{"compound": "H at an interstitial site in amorphous In-Ga-Zn oxide (In:Ga:Zn = 1:1:4 at. ratio)", "system": "number of atoms: 156, sample index: 6, Fermi level: CBM, reference: ½H2", "method": "r2SCAN", "remark": "a learned potential made the glass; not checked against measurements; the trap may ionise in a larger cell", "formation energy at the most stable site (charge -1, as a hydroxyl beside two trapped electrons) [eV]": 0.60}
{"compound": "anti-NiAs-type MoH", "method": "rev-vdW-DF2", "highest phonon frequency, without LO-TO splitting [cm-1]": 1072, "zero-point energy [eV/atom]": 0.098, "vibrational entropy at 298 K per mole of formula units [J/(mol K)]": 32.7}
{"compound": "GaN (gallium(III) nitride)", "space_group": "#186", "system": "I2 stacking fault on (0001), p-type, carrier concentration 2×10²⁰ cm⁻³", "method": "LDA on r2SCAN geometries", "remark": "not checked against measurements", "fault energy [mJ/m²]": 39.8}
{"compound": "hydroxylated monoclinic ZrO2(-111), with 2.3 terminal OH, 2.3 bridging OH and 2.3 H2O per nm²", "system": "etch step *Zr + *OH + HCl(g) → *Zr-Cl + H2O(g) (HCl turning OH into H2O), 1.33 nm² supercell", "method": "RPBE//r2SCAN+rVV10", "remark": "not checked against measurements; no saddle was found", "overall barrier (largest rise from any state to a later one, desorption included) [eV]": 0.40}
{"compound": "amorphous oxide of In and Ga in the atomic ratio 1:1", "system": "O atom (of a hydroxyl; neighbours Ga at 1.96 Å (which has 5 O), In at 2.09 Å (6 O); H at 1.008 Å; 1.01 Å from the defect) at interstitial H (charge +1; as a hydroxyl; nearest metals Ga at 2.5 Å, Ga at 2.7 Å, In at 2.7 Å, In at 2.7 Å and Ga at 2.8 Å)", "method": "LAK with a full core hole on r2SCAN geometries", "remark": "such values missed their lab check; a learned potential made the glass", "shift of the onset of the O K-edge absorption (relative to the same atom without the defect) [eV]": 1.96, "shift of the centroid of the O K-edge absorption (relative to the same atom without the defect) [eV]": 1.38}
{"compound": "amorphous InGaZnO4", "system": "Zn atom (bonded to 4 O; 3.82 Å from the defect) at an O vacancy (charge +2; the missing O was bonded to 1 In, 1 Ga and 2 Zn; nearest metals Zn at 1.9 Å, Ga at 2.4 Å, Zn at 2.5 Å, In at 2.6 Å and Ga at 3.4 Å)", "method": "HSE06 on r2SCAN geometries", "remark": "such values missed their lab check; a learned potential made the glass; includes a lasting rearrangement of the glass", "quadrupole coupling C_Q of ⁶⁷Zn [MHz]": -15.1}
{"compound": "reaction cyclo[CCHCHCHCH]* → cyclo[CCCHCHCH]* + H* on Ni/Si-terminated NiSi(111) precovered with 13.0 Si per nm²", "system": "1.16 nm² surface supercell", "method": "r2SCAN+rVV10//rev-vdW-DF2", "remark": "not checked against measurements", "reaction energy (each species adsorbed separately) [eV]": -0.57}
{"compound": "reaction CHF2CF2CH2F(g) + e⁻ → CHF2CF2⁺(g) + CH2F(g) + 2e⁻", "system": "parent molecule: 1,1,2,2,3-pentafluoropropane", "method": "ωB97M-V//ωB97X-D3(BJ)", "thermochemical threshold energy at 0 K [eV]": 12.84}